In the lab, SiC (phase not stated) shows a longitudinal speed of sound of 13.06 km/s (approximate), a transverse speed of sound of 7.49 km/s and a Debye temperature of 1200 K (298 K). In the lab, SiC (α, P63mc) shows a Poisson's ratio of 0.14.
Task: estimate the GFN1-xTB (tight binding) result for SiC (space group P-6m2).
Answer: C44 94.70 GPa, Poisson's ratio (Voigt–Reuss–Hill average) 0.245, speed of sound (longitudinal, polycrystalline) 11.23 km/s, shear sound speed (polycrystalline) 6.524 km/s and elastic Debye temperature θD 950.3 K

Task: estimate the LDA result for ordered HgS0.8Te0.2 (space group I-4m2) (remark: doubtful).
Answer: C44 12.57 GPa, Poisson's ratio (Voigt–Reuss–Hill average) 0.410, speed of sound (longitudinal, polycrystalline) 3.100 km/s, shear sound speed (polycrystalline) 1.212 km/s and elastic Debye temperature θD 137.2 K